DFT results

Compound & Symmetry & System & Functional & Remark & Result \\
\hline
4H-SiC & P63mc & Sc on Si's site next to vanadium (V, which isn't a vacancy) on Si's site, 4H polytype, charge -1, spin 1/2, on the quasi-cubic site of Si and the quasi-cubic site of Si, about C1 symmetry & PBEsol on HSE06 geometries & - & total carbon spin population 0.00 electrons; total scandium spin population 0.00 electrons; total silicon spin population 0.11 electrons; total vanadium spin population 0.89 electrons \\
2H-MoSe$_2$ & - & Sr incorporated on the Mo sublattice (Sr$_{\mathrm{Mo}}$) & r2SCAN+rVV10 with HSE06 band edges & not converged with the cell's size & trap level E$_t$ − E$_v$ (0/−1) 0.16 eV; trap depth E$_c$ − E$_t$ (0/−1) 1.24 eV; trap level E$_t$ − E$_v$ (−1/−2) 0.95 eV; trap depth E$_c$ − E$_t$ (−1/−2) 0.45 eV \\